DFT results

Within DFT-r2SCAN, In5Pd2Zr4 (P2/m) is found to have a 11 component of the elastic stiffness tensor in Voigt notation of 166 GPa, a 12 component of the elastic stiffness tensor in Voigt notation of 55.9 GPa, a 13 component of the elastic stiffness tensor in Voigt notation of 77.3 GPa, a 22 component of the elastic stiffness tensor in Voigt notation of 131 GPa, a 23 component of the elastic stiffness tensor in Voigt notation of 85.3 GPa and a 33 component of the elastic stiffness tensor in Voigt notation of 178 GPa.
Zr2TiPd4As4 (Pm) was studied in DFT-r2SCAN, where its 44 component of the elastic stiffness tensor in Voigt notation equals 59.7 GPa, its 55 component of the elastic stiffness tensor in Voigt notation equals 52.4 GPa, its 66 component of the elastic stiffness tensor in Voigt notation equals 69.4 GPa, its 15 component of the elastic stiffness tensor in Voigt notation equals 5.7 GPa, its 25 component of the elastic stiffness tensor in Voigt notation equals -2.7 GPa and its 35 component of the elastic stiffness tensor in Voigt notation equals 6.6 GPa.